Calculated properties

cubic calcium nitride (Ca3N2) [Ia-3], temperature: 300, grain: 20
functional: Boltzmann equation in PET-MAD, on a structure that the potential relaxed and DFT didn't
orientationally averaged lattice thermal conductivity κ_lat with grain-boundary scattering (d = 20 nm, T = 300 K, ML potential, BTE): 2.52 W/m-K

tetragonal Cs2 Sn1 Te4 Zn1 [I-42m], temperature: 300, grain: 20
functional: Boltzmann equation in PET-MAD, on a structure that the potential relaxed and DFT didn't
orientationally averaged lattice thermal conductivity κ_lat with grain-boundary scattering (d = 20 nm, T = 300 K, ML potential, BTE): 0.62 W/m-K

trigonal Al1 Se3 Si1 [P-31m], temperature: 300, grain: 20
functional: Boltzmann equation in PET-MAD, on a structure that the potential relaxed and DFT didn't
orientationally averaged lattice thermal conductivity κ_lat with grain-boundary scattering (d = 20 nm, T = 300 K, ML potential, BTE): 2.42 W/m-K

monoclinic Al4 Ge1 O8 [C2/m], temperature: 300, grain: 20
functional: Boltzmann equation in PET-MAD, on a structure that the potential relaxed and DFT didn't
orientationally averaged lattice thermal conductivity κ_lat with grain-boundary scattering (d = 20 nm, T = 300 K, ML potential, BTE): 9.55 W/m-K

stannite copper magnesium tin sulfide, temperature: 300, grain: 20
functional: Boltzmann equation in PET-MAD, on a structure that the potential relaxed and DFT didn't
orientationally averaged lattice thermal conductivity κ_lat with grain-boundary scattering (d = 20 nm, T = 300 K, ML potential, BTE): 1.22 W/m-K

hexagonal Ga4 Se3 Te1 [P63mc], temperature: 300, grain: 20
functional: Boltzmann equation in PET-MAD, on a structure that the potential relaxed and DFT didn't
orientationally averaged lattice thermal conductivity κ_lat with grain-boundary scattering (d = 20 nm, T = 300 K, ML potential, BTE): 2.91 W/m-K

monoclinic Al2 S5 Zn2 [C2], temperature: 300, grain: 20
functional: Boltzmann equation in PET-MAD, on a structure that the potential relaxed and DFT didn't
orientationally averaged lattice thermal conductivity κ_lat with grain-boundary scattering (d = 20 nm, T = 300 K, ML potential, BTE): 1.61 W/m-K

cubic lanthanum stannate (La2Sn2O7) [Fd-3m], temperature: 300, grain: 20
functional: Boltzmann equation in PET-MAD, on a structure that the potential relaxed and DFT didn't
orientationally averaged lattice thermal conductivity κ_lat with grain-boundary scattering (d = 20 nm, T = 300 K, ML potential, BTE): 2.41 W/m-K